Computed values

Crystal & Symmetry & Case & Method & Remark & Result \\
\hline
cubic Ca6Sn2ON & Fm-3m & - & r²SCAN & - & electron–phonon coupling constant λ 0.22; relative contribution of the three lowest phonon branches to λ 24 %; superconducting Tc 0.00 K; superconducting critical temperature Tc (anisotropic calculation) 0.00 K; phonon-enhanced Sommerfeld coefficient 13 mJ/(K² mol of formula units); D(EF) including both spins 0.47 per eV per atom \\
cubic Tm3Au3Sb4 & I-43d & - & r²SCAN & - & effective LO phonon energy ħω_LO 12 meV \\
monoclinic Ba2GeSe2S2 & P2_1/m & at T = 300 K & r2SCAN+rVV10 & - & third-order force as a percentage of the second-order force for classical thermal displacements 19; percentage contribution of four-phonon processes to the scattering of heat-carrying phonons 10; percent of lattice heat conduction due to interband phonon tunneling 8 \\
monoclinic Cs3Ba2USe6 & C2/m & - & r2SCAN+rVV10 & without LO-TO splitting & highest-frequency Γ mode without LO–TO splitting 180 cm^-1 \\
Rb2PtAs2 & Cmcm & at 300 K & r2SCAN+rVV10 & - & κph ∥ a 0.53 W m-1 K-1; κ_lat (b axis) 0.52 W m-1 K-1; κph ∥ c 0.77 W m-1 K-1 \\
RbBiO2 & C2/c & at 300 K & r²SCAN & - & ω at 50% κph accumulation (100 nm grains) 37 cm^-1; ω at 90% κph accumulation (100 nm grains) 352 cm^-1 \\
monoclinic CuGaOS & P2_1/c & hole-type charge carriers & r2SCAN+SOC & The undoped crystal's own electrons and holes change the coefficient by 10 μV/K or more up to 10¹⁹ per cm³ at 600 K and up to 10²⁰ at 900 K, and the second set's often at heavier doping and lower temperature too. Those values, of which some even have their sign reversed, hang on the gap, and on giving electrons and holes the same relaxation time. r2SCAN usually makes a gap too narrow. HSE06 gives these bands a gap of 1.33 eV & Seebeck coefficient at 300 K and a carrier concentration of 1e+18 cm⁻³ 693 uV/K; Seebeck coefficient at 300 K and a carrier concentration of 1e+19 cm⁻³ 496 uV/K; Seebeck coefficient at 300 K and a carrier concentration of 1e+20 cm⁻³ 302 uV/K; Seebeck coefficient at 300 K and a carrier concentration of 1e+21 cm⁻³ 123 uV/K \\
hexagonal SrHfSi3O9 & P-6c2 & hole-type charge carriers & r2SCAN+SOC & - & Seebeck coefficient at 600 K and a carrier concentration of 1e+18 cm⁻³ 767 uV/K; Seebeck coefficient at 600 K and a carrier concentration of 1e+19 cm⁻³ 569 uV/K; Seebeck coefficient at 600 K and a carrier concentration of 1e+20 cm⁻³ 370 uV/K; Seebeck coefficient at 600 K and a carrier concentration of 1e+21 cm⁻³ 174 uV/K \\
Au2Al & Pnma & - & r²SCAN & - & highest phonon frequency ω_max 307 cm^-1; arithmetic mean of the phonon frequencies 127 cm^-1; θD (from mean phonon frequency) 243 K; max. phononic bandgap width 13 cm^-1; vibrational energy at 0 K 23.6 meV/atom; isochoric specific heat capacity (298 K) 0.170 J g⁻¹ K⁻¹ \\
triclinic Li2Ca2Si5O13 & P-1 & - & r²SCAN & - & largest ωLO among the polar modes 1234 cm^-1 \\
monoclinic MgTeO4 & P2/c & at T = 600 K & r²SCAN & - & ω at 50% κph accumulation (100 nm grains) 105 cm^-1; ω at 90% κph accumulation (100 nm grains) 377 cm^-1 \\
columbite-type MgNb2O6 & - & - & r²SCAN & - & rms displacement of O along the a axis at 298 K 0.077 Å; b-axis RMS displacement of O at 298 K 0.077 Å; rms thermal displacement of O atoms parallel to c at 298 K 0.074 Å \\